Al(acac)(CH$_{3}$)$_{2}$(ads) on Mo(111), acac: acetylacetonate by rev-vdW-DF2 (remark: this method missed its lab check) → adsorption energy, with more negative values meaning stronger binding -3.04 eV, E$_{f}$ (vs. Al(s), CH$_{4}$(g), H$_{2}$O(g), H$_{2}$(g)) 1.63 eV
gas-phase protolysis Pt(MeCp)(CH3)3 + N2H4 → Pt(NH2NH)(MeCp)(CH3)2 + CH4 by PBE0-D3(BJ)//ωB97X-D3(BJ) (remark: the same calculation in ωB97M-V missed its lab check on transition metals' reaction enthalpies) → enthalpy change of the reaction at 298 K -5.8 kJ mol⁻¹